Formula, Case, Method, Remark, Result
the transition state for diffusion of N into the Si/Ti-terminated TiSi(210) surface, "axes b < c < a, 1.0 N atoms/nm², between its most stable site up to 2.15 Å deep and that 2.15 to 4.3 Å deep", rev-vdW-DF2, -, maximum host-atom displacement 0.43 angstrom; host deformation energy 1.02 eV
the transition state for diffusion of N into the Al/Ru-terminated RuAl(110) surface, "1.3 N atoms/nm², between its most stable site up to 2.15 Å deep and that 2.15 to 4.3 Å deep", rev-vdW-DF2, -, maximum host-atom displacement 0.69 angstrom; host deformation energy 1.37 eV
subsurface interstitial B under the Sc-terminated ScSi(010) surface, "axes c < a < b, 1.7 B atoms/nm², most stable site 2.15 to 4.3 Å deep", rev-vdW-DF2, -, maximum host-atom displacement 0.17 angstrom; host deformation energy 0.33 eV
atomic C on the N-terminated ε-TaN(10-11) surface, "C at 1.2 at./nm², strongest binding site", rev-vdW-DF2, -, maximum host-atom displacement 0.22 angstrom; host deformation energy 0.71 eV
subsurface O interstitial in Al-terminated γ-TiAl(110), "indices of the four-atom cell, the most weakly bound atom of an adsorbed layer of 10.2 O atoms/nm² (7 per cell), with the others left on the surface, most stable site up to 2.15 Å deep", rev-vdW-DF2, "metastable, as a structure with another adatom moved lies lower", "maximum host displacement Δr_max due to all O atoms in the cell 0.91 angstrom; E_strain of the host lattice (whole cell, due to all O atoms) 2.81 eV"
atomic F on the Ni/Si-terminated NiSi(010) surface, "axes b < a < c, 1.7 F atoms/nm², most stable site", rev-vdW-DF2, -, maximum host-atom displacement 0.09 angstrom; host deformation energy 0.07 eV
interstitial boron just below the aluminum-terminated (100) surface of NiAl, "1.5 × 10¹⁴ B atoms/cm², most stable position down to a depth of 2.15 Å", rev-vdW-DF2, "a host atom moved far off its site; metastable, as a structure with a displaced host atom lies lower", maximum host-atom displacement 1.21 angstrom; host deformation energy 1.27 eV
interstitial Cl in the subsurface of Co/Si-terminated CoSi(100), "1.3 × 10¹⁴ Cl atoms/cm², most stable position in the 2.15–4.3 Å depth range", rev-vdW-DF2, "metastable, as a structure with a displaced host atom lies over 1 eV lower", maximum host-atom displacement 0.73 angstrom; host deformation energy 4.57 eV
first-order saddle point for P diffusion into the stepped Ir(211) surface, "P at 1.4 at./nm², between its strongest binding sites 0 to 2.15 Å and 2.15 to 4.3 Å under the surface", rev-vdW-DF2, the saddle leads to a state with a displaced host atom, maximum host-atom displacement 0.69 angstrom; host deformation energy 3.88 eV
the transition state for diffusion of N into the Si/Ti-terminated C54-TiSi2(131) surface, "axes a < b < c, 1.4 N atoms/nm², between its most stable site on the surface and that up to 2.15 Å deep", rev-vdW-DF2, -, maximum host-atom displacement 1.03 angstrom; host deformation energy 1.23 eV
the transition state for diffusion of N into the Al-terminated Al3Ti(110) surface, "the most weakly bound atom of an adsorbed layer of 10.0 N atoms/nm² (7 per cell), with the others left on the surface, between its most stable site up to 2.15 Å deep and that 2.15 to 5 Å deep", rev-vdW-DF2, "the layer reconstructs the surface, and other reconstructions may be lower; a whole plane shifted sideways, so it may depend on the slab's size; the saddle leads to a state with a displaced host atom", "maximum host displacement Δr_max due to all N atoms in the cell 1.98 angstrom; E_strain of the host lattice (whole cell, due to all N atoms) 6.77 eV"